First-principles data

formula, symmetry, system, theory, remark, calculated band gap E_g [eV]
CdZnNi2Mg4Ba2, P4mm, -, AM05, -, 0.00
VLiSe2, R3m, +0.75% biaxial strain in the (0001) plane, M11-L, -, 0.27
Ga3BN2As2, Pm, -, r2SCAN-L, -, 0.00
Cu2HgO3, C2/m, -, DFT-r2SCAN, -, 0.00
ZnPd2Ca2, Immm, +1.8% shear strain between [010] and [100], DFT-HSE06, -, 0.00
C2H2Cl4, P21/c, at 1.5 GPa, GW (G0W0 from r2SCAN), -, 8.17
Bi2O2Te, I4/mmm, -, HSE12, doubtful, 0.58
Ga2Np, Fd-3m, -, DFT (LDA), -, 0.00
C6H12Cl2HgN4Se3, P-1, -, DD-r2SCANH, -, 4.55
SiS2, P21/c, -, TPSS, -, 3.24
Co16MoFe, C2/m, -, HISS, -, 0.00
AlCu2Y2, Cmmm, -, DFT-r2SCAN, -, 0.00
AlGa2PAs2, Imm2, -2% biaxial strain in the (010) plane, GW (G0W0 from PBEsol), -, 1.57
CSe2, Pbcn, -, DFT (LDA), -, 1.47
CsK3S2, Fmmm, -, PBE0, -, 3.65
Cd2V3O8, C2/m, -, DFT-PBEsol, -, 0.00